Computed values

At the r2SCAN-D4//ωB97X-D3(BJ) level, the process ReCl(g) + e⁻ → Re(g) + Cl⁺(g) + 2e⁻ (remark: not checked against measurements; includes a large, rough spin-orbit shift; a ground state's spin is unsure) shows a thermochemical threshold at 0 K of 16.67 eV. According to r2SCAN+rVV10, polar Pca2₁ HfO2 with cation-site fractions of 12.5% La and 6.25% W (stress-free, Hf26La4W2O64 SQS supercell, one configuration) (remark: not checked against measurements) has a Hill-averaged bulk modulus of 183 GPa and a shear modulus G (VRH) of 89 GPa.